Computed values

| crystal | symmetry | case | functional | remark | result |
|---|---|---|---|---|---|
| Hf3NiN | Cmcm, No. 63 | - | BEEF-vdW | - | density of states within about 0.2 eV of the Fermi level 0.457 states/eV per atom |
| Zr8Cr | I4/mmm | - | PBEsol | - | density of states within about 0.2 eV of the Fermi level 1.484 states/eV per atom |
| Sr2MgIn3 | Cm, No. 8 | - | GAM | - | density of states within about 0.2 eV of the Fermi level 0.544 states/eV per atom |
| Sn2Hg2SeTe3 | Cmmm | - | r²SCAN | - | density of states within about 0.2 eV of the Fermi level 0.313 states/eV per atom |
| TiAu4 | I4/m, No. 87 | uniaxial strain ∥ [110]: +3% | HSE06 | - | density of states within about 0.2 eV of the Fermi level 0.276 states/eV per atom; energy relative to the unstrained cell 3.263 meV/atom; uniaxial stress, positive in tension 1.877 GPa |
| PdPt2AsTe | P21/m, No. 11 | - | LAK | - | density of states within about 0.2 eV of the Fermi level 0.441 states/eV per atom |
| Ti5CoZn4 | P4/mmm, No. 123 | - | r2SCAN+rVV10 | - | density of states within about 0.2 eV of the Fermi level 0.617 states/eV per atom |
| MoPt3 | Pm-3m | - | PBEsol | - | density of states within about 0.2 eV of the Fermi level 1.129 states/eV per atom; mean Fermi velocity 3.011 10⁵ m/s; spin polarisation near the Fermi level 14.73 %; largest spin moment on one atom 1.219 μB |
| Ag3Sn | P63/mmc | +1.6% biaxial strain in the (10-10) plane, other dimensions held | LDA | doubtful | density of states within about 0.2 eV of the Fermi level 0.280 states/eV per atom |
| LuCuO3 | Pm-3m | on the lattice of LaCuO3 | TPSS | - | density of states within about 0.2 eV of the Fermi level 0.220 states/eV per atom |
| RbNa2Bi | Cmcm, No. 63 | - | vdW-DF-cx | - | density of states within about 0.2 eV of the Fermi level 0.143 states/eV per atom |
| TiTaRu2Al4 | P4mm, No. 99 | - | PBEsol | - | density of states within about 0.2 eV of the Fermi level 0.690 states/eV per atom |
| FeTi2Si2 | P4/mbm, No. 127 | ε_biax = +1% in the (100) plane | PBEsol | - | density of states within about 0.2 eV of the Fermi level 0.633 states/eV per atom; spin polarisation near the Fermi level -14.27 %; largest spin moment on one atom 0.874 μB; energy relative to the unstrained cell 2.152 meV/atom; mean in-plane stress, positive in tension 2.803 GPa |
| Cu2TlSe2 | I4/mmm, No. 139 | - | AM05 | - | density of states within about 0.2 eV of the Fermi level 0.461 states/eV per atom |
| Ca4SiGe3 | Cm | - | PBEsol | - | density of states within about 0.2 eV of the Fermi level 0.475 states/eV per atom; shear modulus (Hill average) 37.60 GPa; Young's modulus (Hill average) 91.04 GPa; Poisson's ratio (Hill average) 0.210; longitudinal speed of sound in a polycrystal 5.373 km/s; transverse speed of sound in a polycrystal 3.254 km/s |
| YbScRh2Te2 | P-4m2, No. 115 | ε_biax = -0.5% in the (001) plane | r²SCAN | doubtful: two programs disagree under PBEsol | density of states within about 0.2 eV of the Fermi level 0.529 states/eV per atom |
| Pd4SiGe3 | Pmm2 | - | r²SCAN | - | density of states within about 0.2 eV of the Fermi level 0.652 states/eV per atom |
| CoAg2Cu | P4/mmm | on the lattice of CoPt2Cu | rSCAN | - | density of states within about 0.2 eV of the Fermi level 0.388 states/eV per atom; spin polarisation near the Fermi level -38.14 %; largest spin moment on one atom 1.966 μB |
| Pr2ZnSi | P4/mmm, No. 123 | - | HSE06 | doubtful | density of states within about 0.2 eV of the Fermi level 0.483 states/eV per atom |
| Ta5Ru | C2/m, No. 12 | ε_biax = -0.5% in the (001) plane | BEEF-vdW | - | density of states within about 0.2 eV of the Fermi level 0.716 states/eV per atom |
| TaCo2 | Fd-3m, No. 227 | ε_biax = +1.5% in the (001) plane | WC | - | density of states within about 0.2 eV of the Fermi level 1.420 states/eV per atom; spin polarisation near the Fermi level -17.92 %; largest spin moment on one atom 0.318 μB |
| TiMoCo3Pt3 | P-4m2 | - | PBEsol | - | density of states within about 0.2 eV of the Fermi level 0.952 states/eV per atom; spin polarisation near the Fermi level -41.53 %; largest spin moment on one atom 1.363 μB |
| Ti3Ru4 | I4/mmm, No. 139 | - | BEEF-vdW | - | density of states within about 0.2 eV of the Fermi level 1.127 states/eV per atom |
| Rb3K2HgSb2 | R-3m | - | r2SCAN+SOC | - | density of states within about 0.2 eV of the Fermi level 0.542 states/eV per atom |